LAK on r²SCAN geometries predicts that an O atom (bonded to 1 In, 1 Ga and 2 Zn; 2.71 Å from the defect) at an O vacancy holding one H (charge +1; as H on metal; the missing O was bonded to 1 Ga and 3 Zn; nearest metals Ga at 1.9 Å, Zn at 2.1 Å, Zn at 2.7 Å, Zn at 3.3 Å and Zn at 3.4 Å) in low-density a-InGaZnO<sub>4</sub> model with ρ = 5.53 g·cm⁻³ (remark: such values missed their lab check; a learned potential made the glass) has a ¹⁷O quadrupole coupling C_Q (eQV_zz/h) of 2.65 MHz.